First-principles data

We ran r²SCAN+D3(BJ) on As1 S2 Y3 in P-3m1, no. 164 and found that its density of electronic states g(E) within roughly 0.4 eV on either side of the Fermi level is 0.360 states/eV per atom. When Al1 As1 In3 N1 P2 in Pm, no. 6 is calculated with TPSS, the density of electronic states g(E) within roughly 0.4 eV on either side of the Fermi level is 0.076 states/eV per atom. We ran HSE06+D3(BJ) on In3N2 in C2/m and found that its density of electronic states g(E) within roughly 0.4 eV on either side of the Fermi level is 0.092 states/eV per atom. When Al1 Cr1 Ga3 in R-3m, no. 166 is calculated with PBEsol (remark: doubtful), the density of electronic states g(E) within roughly 0.4 eV on either side of the Fermi level is 0.224 states/eV per atom. When Cr3 N4 Ti1 in Pm-3m, no. 221 is calculated with PBEsol (remark: not the ground state), the density of electronic states g(E) within roughly 0.4 eV on either side of the Fermi level is 0.719 states/eV per atom, the spin polarization near the Fermi level is 48.71 %, the Hill-averaged shear modulus GH is 157.6 GPa, the E_Hill is 395.8 GPa, the maximum phonon frequency at Γ (simulation cell) is 546.2 cm-1 and the largest atomic spin magnetic moment is 2.016 Bohr magnetons. When La1 S1 Se1 Y1 in Cm, no. 8 is calculated with r²SCAN+SOC, the density of electronic states g(E) within roughly 0.4 eV on either side of the Fermi level is 0.443 states/eV per atom. When Pt2 S3 Ta1 Te3 in Cm, no. 8 is calculated with r²SCAN+D3(BJ)+SOC, the density of electronic states g(E) within roughly 0.4 eV on either side of the Fermi level is 0.428 states/eV per atom. When In1 O3 Sr1 in Pm-3m, no. 221 is calculated with HSE06, the density of electronic states g(E) within roughly 0.4 eV on either side of the Fermi level is 0.426 states/eV per atom and the maximum phonon frequency at Γ (simulation cell) is 697.6 cm-1. When Si4 Ta4 Ti1 Zr3 in Amm2, no. 38 is calculated with r²SCAN, the density of electronic states g(E) within roughly 0.4 eV on either side of the Fermi level is 0.495 states/eV per atom and the maximum phonon frequency at Γ (simulation cell) is 369.5 cm-1. When Mg1 Mn1 Pt2 in Pmmm, no. 47 (at 3 GPa) is calculated with HSE12, the density of electronic states g(E) within roughly 0.4 eV on either side of the Fermi level is 0.190 states/eV per atom and the largest atomic spin magnetic moment is 4.467 Bohr magnetons. When Hf1 Pd10 Ta1 in C2/m, no. 12 is calculated with HSE06, the density of electronic states g(E) within roughly 0.4 eV on either side of the Fermi level is 0.293 states/eV per atom. When Ga1 In1 V10 in C2/m, no. 12 is calculated with HSE06, the density of electronic states g(E) within roughly 0.4 eV on either side of the Fermi level is 0.548 states/eV per atom, the Hill-averaged shear modulus GH is 82.01 GPa, the E_Hill is 214.0 GPa, the maximum phonon frequency at Γ (simulation cell) is 335.4 cm-1, the mixing energy relative to V₅In and V₅Ga in the Cmmm structure is 8.747 meV atom⁻¹ and the Poisson's ratio νH in the Hill approximation is 0.305.